Simulation summary

compound, symmetry, case, functional, strain averaged over the two transverse directions [%]
α-Bi, -, -1.5% uniaxial strain along [1-100], r2SCAN, 0.630
SrAgO2, P4/mmm, +1.6% uniaxial strain along [001], r2SCAN, -0.112
Ba3Lu4O9, R3, -0.75% uniaxial strain along [1-100], r2SCAN, 0.222
CaYPt2, P4/mmm, +1.5% uniaxial strain along [001], r2SCAN, -0.403
LiLuC2O6, R-3, +2.4% uniaxial strain along [0001], r2SCAN, -0.343
GaAlNP, P3m1, -2.25% uniaxial strain along [11-20], r2SCAN, 0.518
GeSi5, I-4m2, -1.6% uniaxial strain along [001], r2SCAN, 0.436
CaAuSb, P6_3mc, -1.2% uniaxial strain along [1-100], r2SCAN, 0.473